When SiGe3C4 (Pm-3m) is calculated with r2SCAN+rVV10 (remark: doubtful: the cell and its end members may not have kept one structure), the energy of mixing from GeC and SiC in the Fm-3m structure is 57.23 meV/atom.